## In1 Sn3 [I4/mmm]
r2SCAN meta-GGA results
remark: doubtful: it includes the strain energy of another functional's geometry
alloy formation energy referenced to the I4/mmm phases of indium and tin: 1.507 meV per atom

## In3 Sn1 [I4/mmm]
DFT (PBE) results
remark: doubtful: the cell and its end members may not have kept one structure
alloy formation energy referenced to the I4/mmm phases of indium and tin: 3.547 meV per atom